Calculated properties

## SrBiO2Cl (space group Cmcm)
r2SCAN+rVV10 results
DOS effective mass of electrons mde: 1.28 m0
minimum directional electron effective mass: 0.45 m0
heaviest principal electron mass: 3.48 m0
interband spacing to the next-higher band at the electron band edge: 0.76 eV
DOS effective mass md* for holes: 6.88 m0
smallest principal effective mass of holes: 1.01 m0

## beta-LiGaO2
r2SCAN+rVV10 results
DOS effective mass of electrons mde: 0.41 m0
minimum directional electron effective mass: 0.41 m0
heaviest principal electron mass: 0.44 m0
interband spacing to the next-higher band at the electron band edge: 3.45 eV
DOS effective mass md* for holes: 2.38 m0
smallest principal effective mass of holes: 0.91 m0

## InBr2F (space group C2/m)
r2SCAN+rVV10 results
DOS effective mass of electrons mde: 0.49 m0
minimum directional electron effective mass: 0.44 m0
heaviest principal electron mass: 0.57 m0
interband spacing to the next-higher band at the electron band edge: 1.09 eV
DOS effective mass md* for holes: 3.74 m0
smallest principal effective mass of holes: 1.18 m0

## CdThTeO6 (space group P312)
r2SCAN+rVV10 results
DOS effective mass of electrons mde: 0.59 m0
minimum directional electron effective mass: 0.60 m0
heaviest principal electron mass: 0.64 m0
interband spacing to the next-higher band at the electron band edge: 2.18 eV
DOS effective mass md* for holes: 10.30 m0
smallest principal effective mass of holes: 4.55 m0

## scheelite-type PbWO4 (space group I41/a)
r2SCAN+rVV10 results
DOS effective mass of electrons mde: 4.66 m0
minimum directional electron effective mass: 0.77 m0
heaviest principal electron mass: 19.71 m0
interband spacing to the next-higher band at the electron band edge: 0.58 eV
DOS effective mass md* for holes: 4.68 m0
smallest principal effective mass of holes: 1.24 m0

## HfSnO4 (space group Pmn21)
r2SCAN+rVV10 results
DOS effective mass of electrons mde: 0.39 m0
minimum directional electron effective mass: 0.35 m0
heaviest principal electron mass: 0.50 m0
interband spacing to the next-higher band at the electron band edge: 1.50 eV
DOS effective mass md* for holes: 1.75 m0
smallest principal effective mass of holes: 1.66 m0